Computed values

When Hf₂Si₃C₄Ge (R3m, rhombohedral) (at 6 GPa) is calculated with DFT-HSE06, the near-Fermi-level density of states (DOS, window half-width ≈ 0.2 eV) is 0.239 states/eV per atom.

When AgSbSn (Amm2, orthorhombic) is calculated with DFT-HSE06, the near-Fermi-level density of states (DOS, window half-width ≈ 0.2 eV) is 0.290 states/eV per atom and the average electron speed at the Fermi level is 11.09 10⁵ m/s.

When TaPt (Pmma, orthorhombic) is calculated with DFT-PBEsol, the near-Fermi-level density of states (DOS, window half-width ≈ 0.2 eV) is 0.804 states/eV per atom and the average electron speed at the Fermi level is 3.948 10⁵ m/s.

We ran AM05 on NbCu₂ (Immm, orthorhombic) (on the lattice of NbNi2) and found that its near-Fermi-level density of states (DOS, window half-width ≈ 0.2 eV) is 0.629 states/eV per atom and its average electron speed at the Fermi level is 3.765 10⁵ m/s.

When Nb₅W (Cmmm, orthorhombic) is calculated with DFT-r2SCAN, the near-Fermi-level density of states (DOS, window half-width ≈ 0.2 eV) is 1.213 states/eV per atom.

When La₂AgCu₃ (Pmm2, orthorhombic) is calculated with MS2, the near-Fermi-level density of states (DOS, window half-width ≈ 0.2 eV) is 0.640 states/eV per atom.

When LaCuAl (P6̄2m, hexagonal) is calculated with DFT-PBEsol, the near-Fermi-level density of states (DOS, window half-width ≈ 0.2 eV) is 0.574 states/eV per atom, the VRH shear modulus G is 33.08 GPa, the Hill Young's modulus EH is 86.26 GPa, the elastic stiffness constant C11 is 100.0 GPa, the elastic stiffness constant C12 is 42.20 GPa and the elastic stiffness constant C13 is 68.57 GPa.

When YRuIrSi2 (I-4m2) is calculated with optB88-vdW, the near-Fermi-level density of states (DOS, window half-width ≈ 0.2 eV) is 0.318 states/eV per atom.

When LaHfCu2 (P4/mmm) (on the lattice of LaHfRh2) is calculated with r2SCAN+SOC, the near-Fermi-level density of states (DOS, window half-width ≈ 0.2 eV) is 0.956 states/eV per atom and the average electron speed at the Fermi level is 3.843 10⁵ m/s.

When D03 Fe₃Si (-0.8% uniaxial strain along [001]) is calculated with LDA (VWN), the near-Fermi-level density of states (DOS, window half-width ≈ 0.2 eV) is 0.922 states/eV per atom, the average electron speed at the Fermi level is 2.152 10⁵ m/s, the spin polarization P close to the Fermi level is 2.41 % and the maximum site-projected spin moment is 2.491 μB. In the lab, unstrained Fe3Si (DO3, Fm-3m) shows an ordered moment of 2.3 μB (for Fe, B site, neutron diffraction).

When CaCu₂C₂ (Fddd, orthorhombic) is calculated with DFT-PBEsol, the near-Fermi-level density of states (DOS, window half-width ≈ 0.2 eV) is 0.504 states/eV per atom.

We ran DFT-HSE06 on Nb2Ni3Co (R-3m) (at 7.5 GPa) and found that its near-Fermi-level density of states (DOS, window half-width ≈ 0.2 eV) is 1.007 states/eV per atom.

When Pd2CuSn4 (R-3m) (at 2 GPa) is calculated with DFT (LDA), the near-Fermi-level density of states (DOS, window half-width ≈ 0.2 eV) is 0.365 states/eV per atom.

When Y₂Pt₃NiAl₂ (P3m1, trigonal) is calculated with N12-SX, the near-Fermi-level density of states (DOS, window half-width ≈ 0.2 eV) is 0.424 states/eV per atom.

We ran WC on MgZnIn (P6̄2m, hexagonal) (on the lattice of MgZnAl) and found that its near-Fermi-level density of states (DOS, window half-width ≈ 0.2 eV) is 0.335 states/eV per atom.

When BaAgGa₃ (I4mm, tetragonal) (+0.8% biaxial strain in the (001) plane) is calculated with DFT-HSE06, the near-Fermi-level density of states (DOS, window half-width ≈ 0.2 eV) is 0.365 states/eV per atom, the E_strain is 0.689 meV per atom and the ⟨σ∥⟩ (tension positive) is 0.450 GPa.